First-principles data

At the r2SCAN meta-GGA level, a nickel atom occupying a gold lattice site (site 1 of 2) in Au3Ag12Cu (space group P4/mmm) (substituted fraction x = 1/6) shows a lattice constant a of 4.082 Å, a lattice constant c of 16.09 Å, a mean distance from the doped site to its 12 nearest neighbours of 2.841 Å and a change in volume per atom of -1.340 %.

At the WC level, V3Al (space group Cmmm) shows a density of states within about 0.4 eV of the Fermi level of 1.192 states/eV per atom.